DFT results

derived from G0W0 with the Bethe-Salpeter equation (from r2SCAN) gives matlockite-type CaHBr a calculated mismatch between the optical gap and 4.4 eV of 1.72 eV. derived from G0W0 with the Bethe-Salpeter equation (from r2SCAN) gives rhombohedral ZrNBr in R-3m a calculated mismatch between the optical gap and 4.4 eV of 2.18 eV.